First-principles data

Compound & Functional & Remark & Result \\
\hline
Hf$_{27}$Sr$_{9.5}$O$_{63.5}$ glass & r²SCAN+rVV10 & a learned potential made the glass & harmonic specific heat at 100 K 0.133 J/g·K; harmonic specific heat at 150 K 0.191 J/g·K; harmonic specific heat at 200 K 0.236 J/g·K; harmonic specific heat at 250 K 0.268 J/g·K; harmonic specific heat at 300 K 0.292 J/g·K; harmonic specific heat at 400 K 0.322 J/g·K \\
Zn$_{15.3}$Ge$_{10.9}$W$_{7.3}$In$_{2.9}$O$_{63.5}$ glass & r²SCAN+rVV10 & a learned potential made the glass & harmonic specific heat at 100 K 0.194 J/g·K; harmonic specific heat at 150 K 0.274 J/g·K; harmonic specific heat at 200 K 0.333 J/g·K; harmonic specific heat at 250 K 0.379 J/g·K; harmonic specific heat at 300 K 0.413 J/g·K; harmonic specific heat at 400 K 0.460 J/g·K \\
Al$_{25.2}$P$_{5.2}$Si$_{4.1}$B$_{2.6}$O$_{62.9}$ glass & r²SCAN+rVV10 & a learned potential made the glass & minimum thermal conductivity at 300 K (Cahill-Pohl model) 1.3 W/m·K; high-temperature k$_{min}$ from the Cahill model 1.5 W/m·K; longitudinal elastic wave speed 6.77 km/s; S-wave velocity 3.82 km/s \\
amorphous Ga30Ge30W20Zn20 oxide & r²SCAN+rVV10 & a learned potential made the glass & volumetric mass density 5.12 g/cc \\